O vacancy with added Cl near the amorphous Al2O3/amorphous InGaZnO4 interface, 0.6 Å into the amorphous Al2O3 from interface 1 / HISS (remark: one site in one model; a lower structure may be missing; not checked against measurements) / reaction energy for defect passivation using Cl2 molecules as source or sink of atoms, Fermi level at the middle of the amorphous InGaZnO4 band gap (exothermic negative) 0.62 eV / ΔE of the reaction defect + HCl → passivated defect + 1/2 H2 at EF = midgap of amorphous InGaZnO4 (ΔE < 0 exothermic) 1.64 eV
O vacancy with added Cl near the amorphous HfO2/amorphous In2O3 interface, 2.0 Å into the amorphous HfO2 from interface 1 / HISS (remark: one site in one model; a lower structure may be missing; includes a wider rearrangement of the stack; not checked against measurements) / reaction energy for defect passivation using Cl2 molecules as source or sink of atoms, Fermi level at the middle of the amorphous In2O3 band gap (exothermic negative) -0.33 eV / ΔE of the reaction defect + HCl → passivated defect + 1/2 H2 at EF = midgap of amorphous In2O3 (ΔE < 0 exothermic) 0.69 eV